Computed values

Task: estimate the HSE06 result for the Al1 As1 Ca2 Ge1(010) surface (P2₁/m) (12.7 Å film).
Answer: CBM depth below vacuum 2.99 eV

Task: estimate the PBEsol result for a (110)-oriented film of Pb3 Se4 Sn1 (about 12 Å thick ({100} on the underlying cubic axes), with Ge for the outermost Sn).
Answer: CBM depth below vacuum 3.66 eV

Task: estimate the HSE06 result for the (100) surface of Cd4FeOSe4 (I-4) (18.1 Å film) (remark: doubtful).
Answer: CBM depth below vacuum 5.30 eV

Task: estimate the HLE17 result for a tellurium dopant on a selenium site (site 1 of 3) in a sheet of ordered HfS₀.₅Se₁.₅ (1 in 18).
Answer: CBM depth below vacuum 6.25 eV